Computed values

Crystal, Space group, System, experiment, Theory, Remark, Result
CuAlBr4 (copper(I) tetrabromoaluminate), P-42c, Mg dopant on an Al site (Mg_Al), -, r2SCAN+rVV10 with HSE06 band edges, further charges may be stable, emission width at 300 K (electron capture at charge 0) 0.28 eV
CaMg2N2, P-3m1, "N vacancy, in the growth that favours it most", -, r2SCAN with HSE06 band edges, -, formation energy with Fermi level at valence band top (charge +3) -1.73 eV; formation energy with Fermi level at valence band top (charge +2) -1.64 eV; formation energy with Fermi level at valence band top (charge +1) -0.74 eV; formation energy with Fermi level at valence band top (charge 0) 2.46 eV; formation energy with Fermi level at valence band top (charge -1) 6.13 eV
alpha-quartz silicon dioxide, -, complex formed by a C dopant on a Si site and a Sn dopant on a Si site (C_Si–Sn_Si), -, HSE06, shallow levels aren't counted, highest stable charge 1 e
Ag2 Al2 S3 Se1, C2, Sr dopant on an Ag site (Sr_Ag), -, HSE06, -, transition level above valence band (+1/0) 2.86 eV; transition level below conduction band (+1/0) 0.05 eV
hexagonal strontium nickelate, -, "neutral vacancy on the Ni sublattice (V_Ni), Ni-rich chemical potentials", -, r2SCAN+U, "Another defect let the crystal relax to a form that is 13 meV per atom lower, so the crystal is unstable at 0 K, and these numbers are for the undistorted form", change of net moment 0.0 μB
ZrNi2Si2, I4/mmm, "Ni and Si on each other's sites, charge: 0", -, r2SCAN, -, energy to exchange two nearby atoms 2.13 eV
C4H14F2N2O10P2U2, P-1, "(001)-oriented surface, H (out of NHF) termination above NF (out of NHF) and H, from the bulk band edges", -, r2SCAN+rVV10, -, electron affinity 3.77 eV
copper titanium selenide (Cu2TiSe3), C2/m, "vacancy on the Se sublattice (V_Se), Wyckoff 4i, at 0.42 0 0.64 in direct coordinates", -, r2SCAN with HSE06 band edges, -, zero phonon line (electron capture at charge +2) 0.44 eV; relaxation energy (electron capture at charge +2) 0.14 eV; mean phonon energy (electron capture at charge +2) 18 meV; lower bound on the Huang Rhys factor (electron capture at charge +2) 7.6; classical barrier to nonradiative capture (electron capture at charge +2) 0.17 eV; emission peak if radiative (electron capture at charge +2) 0.30 eV
Pt-Zn-Al compound Pt2ZnAl, P4/mmm, "(101)-oriented surface, Zn termination above Pt", -, r2SCAN, -, work function 4.37 eV
CdS (cadmium sulphide), R3m, "(01-12)-oriented surface, a half-occupied layer of Cd termination above S and S, from the bulk band edges", CdS (P63mc): ionisation energy 7.21 eV, HSE06, -, ionization potential 6.76 eV
Sc5Te3, P63/mcm, "(10-10) surface, ending in Te over Sc", -, r2SCAN, -, surface energy 0.62 J/m²
barium copper oxide (Ba2CuO3), Immm, "(101)-oriented surface, Ba termination above O", -, r2SCAN, "The ionisation energy lies outside the usual range, so it may be wrong", moment within spheres of topmost atoms (Cu) 0.47 μB
Cu2AlBSe4, I-4, "(110) surface, ending in Se over CuAl, from the bulk band edges", -, r2SCAN, -, ionization potential 5.22 eV
silver mercury aluminum sulfide (AgHg2AlS4), I-42m, Sr dopant on an Ag site (Sr_Ag), -, r2SCAN with HSE06 band edges, -, transition level above valence band (+1/0) 1.56 eV; transition level below conduction band (+1/0) 0.01 eV
Fe-Co compound Fe7Co, Immm, "(013)-oriented surface, a half-occupied layer of Fe termination above Fe, Fe, Fe and Co", -, r2SCAN, -, work function 3.82 eV
bismuth tin sulfide (Bi2SnS4), R-3m, -, -, HSE06, -, calculated layer band gap 1.18 eV
cadmium zinc oxide (CdZnO2), Pna2_1, "Cl dopant on an O site (Cl_O), Wyckoff position 4a (0.1, 0.14, 0.41)", -, r2SCAN with HSE06 band edges, -, transition level above valence band (+1/0) 1.58 eV; transition level below conduction band (+1/0) 0.02 eV
BaP4Te2, Pnma, "Ge on P's site, site 4c at 0.38 0.25 0.12", -, r2SCAN+rVV10 with HSE06 band edges, -, emission width at 300 K (electron capture at charge 0) 0.27 eV
O1 Te1 Zr1, P4/nmm, Co dopant on a Zr site (Co_Zr), -, r2SCAN+rVV10 with HSE06 band edges, -, unpaired electrons (charge 0) 3; unpaired electrons (charge -1) 4; unpaired electrons (charge -2) 3; unpaired electrons (charge -3) 2
strontium aluminum antimonide (Sr3AlSb3), Cmce, "C dopant on a Sb site (C_Sb), Wyckoff position 8f (0, 0.21, 0.39), at the chemical potential limit most favorable to the defect", -, r2SCAN+rVV10 with HSE06 band edges, -, formation energy with Fermi level at valence band top (charge +1) 2.93 eV; formation energy with Fermi level at valence band top (charge -1) 3.22 eV
Ag6W3O8(TeO3)4, C2/c, "Te vacancy, site 8f at 0.23 0.37 0.65, in equilibrium with the phases into which the crystal would decompose", -, r2SCAN with HSE06 band edges, -, formation energy with Fermi level in mid gap 1.04 eV
CuSb2F12 (copper(II) hexafluoroantimonate), P-1, "(001)-oriented surface, F termination above F and SbF", -, r2SCAN+rVV10, -, cleavage energy 18.9 meV/Å²; tensile surface stress averaged over directions 0.0 N/m
RbF·H2O, Pnma, "(101)-oriented surface, F termination above RbH2, from the bulk band edges", -, r2SCAN, -, electron affinity 1.06 eV
Bi4 P6 Se18, P-1, "Sb dopant on a Se site (Sb_Se), most favourable growth environment for this defect, position 2i, (x, y, z) = (0.39, 0.83, 0.93)", -, r2SCAN+rVV10 with HSE06 band edges, further charges may be stable, formation energy with Fermi level in mid gap 1.44 eV
Br2 La2 Si1, P-3m1, -, -, r2SCAN+rVV10, -, energy above hull 21 meV/atom; cohesive energy 4.88 eV/atom; density 4.66 g/cm³
potassium niobium sulfide (K3NbS4), Pnma, "(001)-oriented surface, S termination above 2 K", -, r2SCAN+rVV10, -, surface energy 0.38 J/m²
strontium titanium vanadium oxide (Sr3Ti2VO9), C2/m, "(110)-oriented surface, a half-occupied layer of O termination above SrTiO", -, r2SCAN+U, -, mean surface energy 1.19 J/m²; mean tensile surface stress averaged over directions -0.1 N/m
Zn2SnO4 (zinc orthostannate), P4_122, Al dopant on a Sn site (Al_Sn), -, r2SCAN with HSE06 band edges, -, unpaired electrons (charge +1) 0.00; unpaired electrons (charge 0) 1; unpaired electrons (charge -1) 0.00
Sn(IO3)4, P-1, "Ga on Sn's site, in equilibrium with the phases into which the crystal would decompose", -, r2SCAN+rVV10 with HSE06 band edges, -, formation energy with Fermi level at valence band top (charge +2) 0.86 eV; formation energy with Fermi level at valence band top (charge 0) 1.46 eV; formation energy with Fermi level at valence band top (charge -1) 2.25 eV
wurtzite zinc(II) oxide, P6_3mc, complex formed by a Na dopant on a Zn site and a S dopant on an O site (Na_Zn–S_O), -, HSE06, Na_Zn–S_O(+5) can rearrange into a lower defect; the host may rearrange around Na_Zn–S_O(+5); Na_Zn–S_O(+5) may not be converged; shallow levels aren't counted, highest stable charge 5 e
B2 Mg1 O6 Sr2, C2/m, "(20-1)-oriented surface, O (out of BO) termination above B (out of BO) and Sr", -, r2SCAN, -, outer atoms move out from slab middle (O) -0.52 Å
Ag1 Al3 As2 Se2, P-4m2, "vacancy on the Al sublattice (V_Al), Wyck. 2f, x/a = 0.5, y/b = 0.5, z/c = 0.26", -, r2SCAN with HSE06 band edges, -, transition level above valence band (-2/-3) 1.40 eV; transition level below conduction band (-2/-3) 0.66 eV